Computed values

[r2SCAN+rVV10] TaTeS (space group P3m1): density = 8.15 g/cm³, energy above competing phases = 101 meV/atom, cohesive energy = 5.39 eV/atom, states at Fermi level = 0.67 per eV per atom